Simulation summary

Calculations on Eu6Cl3F11 (space group Pm) with DFT (r2SCAN) yield a shear modulus of 25 GPa and a Young's modulus of 66 GPa.
With DFT (r2SCAN), we obtain for Re3Ta3N (space group Fd-3m) a shear modulus of 97 GPa and a Young's modulus of 263 GPa.